Computed values

Q: What does r2SCAN give for Ca2ScRuO6 (calcium scandium ruthenium oxide) [P2_1/c, no. 14]?
A: The heat of formation is -2.8 eV/atom.

Q: What does r2SCAN give for CaRh3SiB [P-6m2]?
A: The heat of formation is -0.7 eV/atom.

Task: estimate the PBE result for Na3LuBr6 (sodium lutetium bromide) [P-31c, no. 163].
Answer: heat of formation -1.7 eV/atom

Task: estimate the r2SCAN result for GdNiZnGa3 intermetallic [Cmcm, no. 63].
Answer: heat of formation -0.5 eV/atom

Q: What does vdW-DF3-opt2 give for actinium oxybromide [P4/nmm, no. 129]?
A: The heat of formation is -3.2 eV/atom.

Q: What does HSEsol give for Rb2CuI3 [Pnma]?
A: The heat of formation is -1.2 eV/atom.

Q: What does r2SCAN+U give for CdMn2O3 (cadmium manganese oxide) [P-3m1, no. 164]?
A: The heat of formation is -1.7 eV/atom.

Task: estimate the PBE result for GdMgAg2 intermetallic [Fm-3m, no. 225].
Answer: heat of formation -0.3 eV/atom

Q: What does r2SCAN+rVV10 give for KNb2O3N [Pmm2, no. 25]?
A: The heat of formation is -2.1 eV/atom.

Q: What does r2SCAN+U give for FeGaCl6 (iron gallium chloride) [P2/c, no. 13]?
A: The heat of formation is -1.2 eV/atom.

Task: estimate the r2SCAN result for K3Cu3AuF12 (potassium copper gold fluoride) [C2/c, no. 15].
Answer: heat of formation -2.1 eV/atom

Q: What does rev-vdW-DF2 give for LiZrNF2 [P3m1, no. 156]?
A: The heat of formation is -2.6 eV/atom.